formula & space group & system & measured & method & ΔE$_f$ [eV/atom] \\
\hline
orthorhombic ErCu6Al6 & Immm & - & - & r²SCAN & -0.39 \\
Bi$_2$CdO$_4$ & P2/c, no. 13 & - & - & r²SCAN & -1.16 \\
BiGa$_{24}$Al$_7$N$_{32}$ & P1, no. 1 & - & - & r²SCANh & -0.81 \\
Sr7LaBi16O48 & P-31m & - & - & HSE & -1.33 \\
lithium indium tungstate & C2/c, no. 15 & - & - & r²SCAN & -2.29 \\
Zr$_3$Pd$_3$Sb$_4$ & I$\bar{4}$3d, no. 220 & - & - & HSE06+D3 & -0.95 \\
Ca48GaGe7O64 & Fm-3m & - & - & r²SCAN & -2.94 \\
Ba$_2$InSbTe$_5$ & Pnma, no. 62 & - & - & r²SCAN & -1.13 \\
Sc5Ga2O2 & Imma & - & - & r²SCAN & -1.73 \\
LaCuTeSe & P2$_1$/c, no. 14 & - & - & r²SCAN+rVV10 & -1.42 \\
Cd$_4$Al$_6$O$_{12}$Te & I$\bar{4}$3m, no. 217 & - & - & r²SCAN+rVV10 & -2.58 \\
2H β-copper(I) thiocyanate & - & - & - & r²SCAN & 0.14 \\
ScNi27Si26 & Pm-3m & - & - & r²SCAN & -0.26 \\
GdBN$_2$ & R$\bar{3}$c, no. 167 & - & - & r²SCAN & -1.59 \\
YSc3Ni4 & R-3m & - & - & r²SCAN & -0.41 \\
barium azide & P2$_1$/m, no. 11 & - & formation enthalpy = -22.3 kJ/mol, or -0.033 eV/atom (298.15 K) & r²SCAN & -0.23 \\
Zr$_2$Be$_2$In & P4/mbm, no. 127 & no spin & - & r²SCAN & -0.35 \\
Na$_2$PbI$_4$ & Cmmm, no. 65 & - & - & r²SCAN+rVV10 & -1.15 \\
Ti$_3$NbC$_2$ & R$\bar{3}$m, no. 166 & - & - & LDA & -0.65 \\
hexagonal zirconium monophosphide & - & - & - & r²SCAN & -1.56 \\
AgFe$_2$Mo$_3$O$_{12}$ & P$\bar{1}$, no. 2 & - & - & r²SCAN+U & -1.73 \\
silver plumbite & C2/c, no. 15 & - & - & r²SCAN & -0.63 \\
Hf$_{36}$PdSi$_{17}$C$_{18}$ & P$\bar{6}$m2, no. 187 & no spin & - & r²SCAN & -0.84 \\
gadolinium oxynitrate & Aem2, no. 39 & - & - & r²SCAN+rVV10 & -1.82 \\